Computed values

formula  symmetry  case  functional  remark  result
CHCHCHCHCC* + O* -> CCHCHCHCC* + OH* on Mo (111)  -  -  harmonic transition-state theory on r2SCAN+rVV10//rev-vdW-DF2  the same calculation in rev-vdW-DF2 missed its lab check on barriers  log10(kf/s⁻¹) at 200 °C, per site at unit coverages 6.1; log10(kf/s⁻¹) at 300 °C, per site at unit coverages 7.2; log10(kf/s⁻¹) at 400 °C, per site at unit coverages 8.0; log₁₀(k_−1/s⁻¹), reverse step, per site with θ = 1 for each reacting adsorbate, T = 300 °C 7.4
gas-phase abstraction Pt(MeCp)(CH3)3 + Cl → Pt(MeCp)(CH2)(CH3)2 + HCl  -  -  PW6B95-D3(BJ) on a saddle from the learned potential OrbMol-v2  not checked against measurements; DFT didn't confirm this saddle  relative electronic energy of the doublet TS (separated reactants = 0) -49.3 kJ/mol
Si-doped layered hexagonal GaN with charge-compensating cation vacancies (Si on 18.8%, vacancies on 6.25% of cation sites), layers held flat  -  zero external stress, random alloy modelled by one Ga36Si9N48 SQS  DFT-PBEsol  not checked against measurements  lattice constant a 3.244 Å; c 4.670 Å
Ti(HF)NF* on N/Ti-terminated TiN(100)  -  -  rev-vdW-DF2  some starts fell apart, so it may be short-lived  Ti-N bond length of the adsorbed species 1.77 Å
breithauptite (NiSb)  P63/mmc  r2SCAN structure  r2SCAN + Boltzmann transport with a constant mean free path  not checked against measurements  orbital contribution to the transverse MR ratio (3-axis avg., B·λ = 100 T·nm) 0.72 %; orbital contribution to the transverse MR ratio (3-axis avg., B·λ = 1000 T·nm) 25 %; orbital LMR at B × MFP = 100 T nm (mean of three axes) 0.46 %; orbital LMR at B × MFP = 1000 T nm (mean of three axes) 9.9 %
Ru(0001) (clean surface)  -  bis(ethylcyclopentadienyl)ruthenium adsorbed on a full inhibitor layer of isopropanol (bound by iPrOH → C3H7O* + ½ H2; 3.8 per nm²), 1.57 nm² slab cell, gas phase at 10 Pa  transition-state theory on r2SCAN+rVV10  not checked against measurements; with estimated vibrations  log10 of the equilibrium fractional coverage of the molecular (non-dissociated) precursor state at 250 °C, ignoring its reactions -9.0
borophosphosilicate glass with a 3:2:14 molar ratio of boron to phosphorus to silicon (model composition Si28B6P4O75)  -  one triplet O2 molecule, at one cell's bottleneck, in a ring of 5 Si, 1 B, 1 P and 7 O atoms, centred 1.99 Å from the nearest atom of the undisturbed glass, closest contact O to O 2.50 Å  PBE0-D3(BJ) on r2SCAN+rVV10 geometries  not checked against measurements; the glass is a bond-switching model; the search can miss sites where the gas takes an electron or reacts  permeation activation energy EP (maximum along the most favorable pathway through the glass, measured from the free gas) 0.69 eV; energy barrier for diffusion along the easiest path through the glass (highest point minus lowest-energy site) 0.83 eV
amorphous In-Ga-Zn oxide (In:Ga:Zn = 1:3:2)  -  Ga atom (neighbours O at 1.82, 1.87 and 1.88 Å; nearest metal Zn at 2.92 Å; 1.76 Å from the defect) with the most spin in its sphere at an O vacancy (charge +1; the missing O was bonded to 3 In and 1 Ga; nearest metals Ga at 1.8 Å, In at 2.4 Å, In at 2.5 Å, In at 2.6 Å and Zn at 3.0 Å)  HSE06 on r2SCAN geometries  not checked against measurements; a learned potential made the glass; this method's Ga and In couplings were 30 to 70% too small in two measured radicals; the isotropic part lacks core polarization; this form is never the stable one in HSE06  isotropic hyperfine parameter for ⁶⁹Ga 1971 MHz; principal value of A(⁶⁹Ga) with the smallest magnitude 1905 MHz; ⁶⁹Ga HFC tensor principal value of intermediate magnitude 1907 MHz; principal value of A(⁶⁹Ga) with the largest magnitude 2101 MHz
hexagonal GaN  -  boron-on-gallium substitution, charge +1, spin 1/2, about C3v symmetry, nucleus: B with 3 N at 1.53 Å, part of the defect, 2.75 Å from the atom with the most spin  r2SCAN on HSE06 geometries  in a test radical the isotropic part was over 25% off the all-electron value  isotropic ¹¹B hyperfine coupling constant -0.53 MHz; ¹¹B anisotropic hyperfine constant b (A∥ = a + 2b) 0.46 MHz
Σ59 (7-13)[11-2] symmetric tilt grain boundary in CsCl-type IrAl  -  -  DFT-r2SCAN  not checked against measurements  grain boundary formation energy 1.613 J/m²; area-normalised excess volume 0.52 Å
reaction NbCp(CO)3* → NbCp(CO)2* + CO* on Si-terminated NbSi2(10-12)  -  -  rev-vdW-DF2  this method puts whole depositions too far uphill; the surface itself rearranges  reaction energy with each species adsorbed separately -0.62 eV
amorphous Si3N4 with surface densities of 4.3 NH2 and 4.3 NH per nm²  -  reaction NH2* + BuCCH → C6H9* + NH3 (BuCCH = 1-hexyne), 1.16 nm² slab cell, gas phase at 10 Pa  transition-state theory on r2SCAN+rVV10  this method missed its lab check on sticking probabilities; its edge-sharing tetrahedra may be unusually reactive; one patch of a glass that a learned potential made; the slab has a lower form; with estimated vibrations  log10 of the prefactor of the reaction from the adsorbed state in s⁻¹ at 250 °C 12.1; log10 of the rate constant from the adsorbed state in s⁻¹ at 250 °C -7.0
amorphous HfO2 with 6.7 OH per nm², carrying the product of O-H* + MoO2Cl2 → O-MoO2Cl* + HCl  -  reaction MoO2Cl* + H2 → MoHO2* + HCl, 1.19 nm² cell, gas at 10 Pa  transition-state theory on ωB97M-V//r2SCAN+rVV10  not checked against measurements; no saddle was found; one patch of a glass that a learned potential made  lg of the reactive collision probability at the surface at 250 °C -14.9
interstitial H atom near the interface of a Si4O5N2 layer on Si(001)  -  0.5 Å from interface 1 in a-Si4O5N2, bonded to 1 Si for q = +1 and to 1 Si for q = -1  TASK  one site in one model; one charge is only metastable; includes a wider rearrangement of the stack; a lower state of another sort isn't counted; the H stays a proton, with its electrons on the stack's own atoms; not converged with the cell's size; the same calculation in HSE06 missed its lab check  (0/-1) charge transition level above the Si VBM -0.51 eV
a-InGaZnO4  -  O atom (bonded to 1 In, 1 Ga and 2 Zn; 3.23 Å from the defect) at an O vacancy (charge +2; the missing O was bonded to 2 In and 2 Zn; nearest metals Zn at 2.0 Å, In at 2.2 Å, In at 2.5 Å, Zn at 2.6 Å and Ga at 3.1 Å)  LAK on r2SCAN geometries  such values missed their lab check; a learned potential made the glass; includes a lasting rearrangement of the glass  ¹⁷O QCC (C_Q) 2.33 MHz
Ti_Al at the Al3Sc(111)/α-quartz SiO2(0001) coincidence interface with O-terminated SiO2  -  solute at the most compressed of the Al sites, 0.87 nm² of interface per solute, matching 3:4 surface unit cells, rotated 30°, SiO2 at 1.7% and 1.7% strain  DFT-r2SCAN  not checked against measurements; an idealized interface, with no sites tried inside the SiO2; the partner has distorted; a lower structure may exist  segregation energy E_seg (zero: solute substituting in bulk Al3Sc, negative: bound) -0.57 eV